Simulation summary

* SnNi2Sc2 (Cmmm, #65): DFT (r2SCAN) absorption cross section per unit volume of a small sphere in water from 400 to 700 nm 15 μm²/μm³, absorption cross section per unit volume of a small sphere in water from 700 to 1350 nm 5.6 μm²/μm³
* Cu2IrMg4 (R-3m, #166): DFT (r2SCAN) absorption cross section per unit volume of a small sphere in water from 400 to 700 nm 20 μm²/μm³, absorption cross section per unit volume of a small sphere in water from 700 to 1350 nm 6.1 μm²/μm³
* Au2Hf4CN (P-3m1, #164): DFT (r2SCAN) absorption cross section per unit volume of a small sphere in water from 400 to 700 nm 18 μm²/μm³, absorption cross section per unit volume of a small sphere in water from 700 to 1350 nm 6.2 μm²/μm³
* Al8Au4LaGe (I4/mmm, #139): DFT (r2SCAN) absorption cross section per unit volume of a small sphere in water from 400 to 700 nm 14 μm²/μm³, absorption cross section per unit volume of a small sphere in water from 700 to 1350 nm 8.8 μm²/μm³
* Cu2AgSiS4 (I-42m, #121): DFT (r2SCAN) absorption cross section per unit volume of a small sphere in water from 400 to 700 nm 1.4 μm²/μm³, absorption cross section per unit volume of a small sphere in water from 700 to 1350 nm 17 μm²/μm³
* Zr2Se3 (C2/m, #12): DFT (r2SCAN) absorption cross section per unit volume of a small sphere in water from 400 to 700 nm 20 μm²/μm³, absorption cross section per unit volume of a small sphere in water from 700 to 1350 nm 13 μm²/μm³
* chalcopyrite CuInSe2 (I-42d): DFT (r2SCAN) absorption cross section per unit volume of a small sphere in water from 400 to 700 nm 11 μm²/μm³, absorption cross section per unit volume of a small sphere in water from 700 to 1350 nm 2.5 μm²/μm³
* HfTa2Si2 (P4/mbm): DFT (r2SCAN) absorption cross section per unit volume of a small sphere in water from 400 to 700 nm 13 μm²/μm³, absorption cross section per unit volume of a small sphere in water from 700 to 1350 nm 4.2 μm²/μm³
* Al4Ga2Zn (P2_1/m, #11): DFT (r2SCAN) absorption cross section per unit volume of a small sphere in water from 400 to 700 nm 2.7 μm²/μm³, absorption cross section per unit volume of a small sphere in water from 700 to 1350 nm 0.64 μm²/μm³
* GaPdTm (Pnma, #62): DFT (r2SCAN) absorption cross section per unit volume of a small sphere in water from 400 to 700 nm 24 μm²/μm³, absorption cross section per unit volume of a small sphere in water from 700 to 1350 nm 5.5 μm²/μm³
* RuCoCrSi (F-43m, #216): DFT (r2SCAN) absorption cross section per unit volume of a small sphere in water from 400 to 700 nm 6.3 μm²/μm³, absorption cross section per unit volume of a small sphere in water from 700 to 1350 nm 3.5 μm²/μm³
* BiSc6As2S3 (C2/m, #12): DFT (r2SCAN) absorption cross section per unit volume of a small sphere in water from 400 to 700 nm 15 μm²/μm³, absorption cross section per unit volume of a small sphere in water from 700 to 1350 nm 13 μm²/μm³
* Ga3AuBa2 (Fmmm, #69): DFT (r2SCAN) absorption cross section per unit volume of a small sphere in water from 400 to 700 nm 24 μm²/μm³, absorption cross section per unit volume of a small sphere in water from 700 to 1350 nm 6.2 μm²/μm³
* Sn2Ir3Sr (P6/mmm, #191): DFT (r2SCAN) absorption cross section per unit volume of a small sphere in water from 400 to 700 nm 23 μm²/μm³, absorption cross section per unit volume of a small sphere in water from 700 to 1350 nm 4.9 μm²/μm³
* antiperovskite PdFe3N: DFT (r2SCAN) absorption cross section per unit volume of a small sphere in water from 400 to 700 nm 13 μm²/μm³, absorption cross section per unit volume of a small sphere in water from 700 to 1350 nm 5.8 μm²/μm³
* CrHfGe (I4/mmm, #139): DFT (r2SCAN) absorption cross section per unit volume of a small sphere in water from 400 to 700 nm 15 μm²/μm³, absorption cross section per unit volume of a small sphere in water from 700 to 1350 nm 4.8 μm²/μm³
* TlLiTeSe3 (Cmcm, #63): r²SCAN+rVV10 absorption cross section per unit volume of a small sphere in water from 400 to 700 nm 15 μm²/μm³, absorption cross section per unit volume of a small sphere in water from 700 to 1350 nm 2.8 μm²/μm³
* Au3Cu12Pd (P4/mmm, #123): DFT (r2SCAN) absorption cross section per unit volume of a small sphere in water from 400 to 700 nm 25 μm²/μm³, absorption cross section per unit volume of a small sphere in water from 700 to 1350 nm 2.5 μm²/μm³
* Ga4Pd2IrSr (R-3m, #166): DFT (r2SCAN) absorption cross section per unit volume of a small sphere in water from 400 to 700 nm 22 μm²/μm³, absorption cross section per unit volume of a small sphere in water from 700 to 1350 nm 6.1 μm²/μm³
* Sc6P2O (P21/c): DFT (r2SCAN) absorption cross section per unit volume of a small sphere in water from 400 to 700 nm 22 μm²/μm³, absorption cross section per unit volume of a small sphere in water from 700 to 1350 nm 7.3 μm²/μm³
* Ag2RhMg4 (R-3m, #166): DFT (r2SCAN) absorption cross section per unit volume of a small sphere in water from 400 to 700 nm 22 μm²/μm³, absorption cross section per unit volume of a small sphere in water from 700 to 1350 nm 5.3 μm²/μm³
* InSbTe2 (P2_1/m, #11): r²SCAN+rVV10 absorption cross section per unit volume of a small sphere in water from 400 to 700 nm 13 μm²/μm³, absorption cross section per unit volume of a small sphere in water from 700 to 1350 nm 1.8 μm²/μm³
* InPdSc2 (P4/mmm, #123): DFT (r2SCAN) absorption cross section per unit volume of a small sphere in water from 400 to 700 nm 20 μm²/μm³, absorption cross section per unit volume of a small sphere in water from 700 to 1350 nm 7.3 μm²/μm³
* AlSrSb (Pnma, #62): r²SCAN+rVV10 absorption cross section per unit volume of a small sphere in water from 400 to 700 nm 10 μm²/μm³, absorption cross section per unit volume of a small sphere in water from 700 to 1350 nm 2.8 μm²/μm³
* OsMo2Ti8 (C2/m, #12): DFT (r2SCAN) absorption cross section per unit volume of a small sphere in water from 400 to 700 nm 11 μm²/μm³, absorption cross section per unit volume of a small sphere in water from 700 to 1350 nm 4.6 μm²/μm³
* NiCu3Al6 (P3m1): DFT (r2SCAN) absorption cross section per unit volume of a small sphere in water from 400 to 700 nm 9.6 μm²/μm³, absorption cross section per unit volume of a small sphere in water from 700 to 1350 nm 6.6 μm²/μm³
* AgNiY2 (P2_1/m, #11): DFT (r2SCAN) absorption cross section per unit volume of a small sphere in water from 400 to 700 nm 22 μm²/μm³, absorption cross section per unit volume of a small sphere in water from 700 to 1350 nm 6.4 μm²/μm³
* WTa3 (P4/mmm, #123): DFT (r2SCAN) absorption cross section per unit volume of a small sphere in water from 400 to 700 nm 15 μm²/μm³, absorption cross section per unit volume of a small sphere in water from 700 to 1350 nm 5.8 μm²/μm³
* Bi2Tl6Cs (P4/mmm, #123): r²SCAN+rVV10 absorption cross section per unit volume of a small sphere in water from 400 to 700 nm 15 μm²/μm³, absorption cross section per unit volume of a small sphere in water from 700 to 1350 nm 5.6 μm²/μm³
* Ga3Au2Ca2 (C2/m, #12): DFT (r2SCAN) absorption cross section per unit volume of a small sphere in water from 400 to 700 nm 18 μm²/μm³, absorption cross section per unit volume of a small sphere in water from 700 to 1350 nm 4.7 μm²/μm³
* Ca2Ni7GaP3 (I-4m2): DFT (r2SCAN) absorption cross section per unit volume of a small sphere in water from 400 to 700 nm 24 μm²/μm³, absorption cross section per unit volume of a small sphere in water from 700 to 1350 nm 6.5 μm²/μm³
* Ga6Au3La2 (P-62m, #189): DFT (r2SCAN) absorption cross section per unit volume of a small sphere in water from 400 to 700 nm 13 μm²/μm³, absorption cross section per unit volume of a small sphere in water from 700 to 1350 nm 5.1 μm²/μm³